Computed values

When La2Fe2SiGe3 (Cm, #8) is calculated with r2SCAN, the volume per atom is 18.9 Å^3/atom.
When CoPd2Zn (P4mm, #99) ((001) plane strained biaxially by +0.75%) is calculated with r2SCAN, the volume per atom is 13.6 Å^3/atom.
When SiCl3 (R-3, #148) ((0001) plane strained biaxially by -0.8%) is calculated with PET-MAD-S 1.6+D3(BJ) (machine-learned potential), the volume per atom is 28.2 Å^3/atom.
When PtGe2SeTe2 (Imm2, #44) is calculated with PET-OMat-S (machine-learned potential), the bulk modulus B is 40 GPa.
We ran r2SCANh on Ge2SeTe (Cm) and found that its calculated minimum direct band gap is 1.396 eV.
When Sc2MnCuCd4 (Amm2, #38) is calculated with PBEsol, the density is 7.308 g/cc, the nearest-neighbor distance averaged over all atoms is 2.750 angstrom, the unit-cell parameter a is 8.888 angstrom, the cell length b is 3.239 angstrom, the lattice parameter c is 10.39 angstrom and the mean Cd-site bond distance (CN = 12) is 3.007 angstrom.
We ran HSE06 on MnCoHfSi2 (I-4m2, #119) and found that its calculated band gap is 0.00 eV.
When Zr5Al2C3 (R-3m, #166) (with the lattice vectors of Ti5Al2C3) is calculated with r2SCAN, the nearest-neighbor distance averaged over all atoms is 2.286 angstrom and the Zr-site bond distance averaged over the first neighbor shell is 2.185 angstrom.
We ran PET-OMat-S (machine-learned potential) on CrFe2AuN (P4/mmm, #123) and found that its Voigt–Reuss–Hill shear modulus is 72.31 GPa, its VRH Young's modulus is 165.6 GPa, its elastic constant C11 is 174.9 GPa, its elastic constant C12 is 15.38 GPa, its elastic constant C13 is 28.30 GPa and its elastic constant C33 is 211.1 GPa.
When Ca2MnO4 (I4/mmm) (on the lattice of Ca2TaO4) is calculated with LDA, the calculated band gap is 0.00 eV.
When Mn3Pt5 (P2/m, #10) is calculated with PBEsol, the heat of formation is -0.36 eV per atom.
When Pb5CdSn2Se8 (Cm, #8) is calculated with PET-OMat-S (machine-learned potential), the bulk modulus B is 45 GPa.
We ran LDA+SOC on TaPd (P4/nmm) and found that its D(E) averaged from about 0.2 eV below to about 0.2 eV above EF is 0.566 states/eV per atom, its avg. Fermi velocity vF is 4.363 10⁵ m/s, its Voigt–Reuss–Hill shear modulus is 69.89 GPa, its VRH Young's modulus is 191.2 GPa, its elastic constant C11 is 285.0 GPa and its elastic constant C12 is 256.1 GPa.
When FeO2Br (C2/m, #12) (with the lattice vectors of FeO2I) is calculated with optPBE-vdW, the magnetization M is 0.00 μ_B/atom.
We ran r2SCAN on Hf2CrNi (P4/mmm, #123) and found that its density is 11.85 g/cc, its nearest-neighbor distance averaged over all atoms is 2.763 angstrom, its unit-cell parameter a is 3.165 angstrom, its lattice parameter c is 6.543 angstrom and its mean Ni-site bond distance (CN = 14) is 2.945 angstrom.
When Y3PdIn5 (P-62m, #189) (-1.5% [1-100] uniaxial strain) is calculated with HISS, the D(E) averaged from about 0.2 eV below to about 0.2 eV above EF is 0.230 states/eV per atom, the total energy per atom referenced to zero strain is 1.951 meV per atom and the uniaxial stress (tension positive) is -1.783 GPa.
When AgAlSe2 (I-42d) is measured, the band gap is 2.55 eV (chalcopyrite). When chalcopyrite silver aluminum selenide is calculated with HSE06, the calculated minimum direct band gap is 2.324 eV and the mh* (harmonic average over directions) is 0.512 m0.
We ran HSE06 on Au2Sn3Pb (P-4m2, #115) and found that its calculated band gap is 0.00 eV.
We ran PBEsol+SOC on neptunium tetrabromide (NpBr4) (I41/amd, #141) and found that its magnetization M is 0.54 μ_B/atom.
We ran r2SCAN on InGa4AlP6 (Pmm2, #25) and found that its mh* (harmonic average over directions) is 0.264 m0.
We ran HSE06 on Pb4Sn3S7 (Imm2, #44) (-3% [100] uniaxial strain) and found that its volume per atom is 25.4 Å^3/atom.
When BaSr2Ti3O9 (P4/mmm) (+1% biaxial strain in the (100) plane) is calculated with r2SCAN, the lattice parameter c is 11.94 angstrom, the density is 5.351 g/cc, the nearest-neighbor distance averaged over all atoms is 2.132 angstrom, the minimum first-shell distance around Sr is 2.752 angstrom, the first-shell Sr bond distance (max.) is 2.798 angstrom and the strain component in the direction normal to (100) is -0.633 %.
We ran PBEsol on Hg2Cd3S3Se2 (R3m, #160) and found that its volume per atom is 26.4 Å^3/atom.
When Cu4Zn2SiGeSe6Te2 (Pm, #6) (applied [010]–[100] shear of +1.8%) is calculated with HSE06, the calculated band gap is 0.89 eV.